DFT results

Task: estimate the DFT-r2SCAN result for SrAg7Al5 in Imm2, orthorhombic.
Answer: states at the Fermi level 0.28 per eV per atom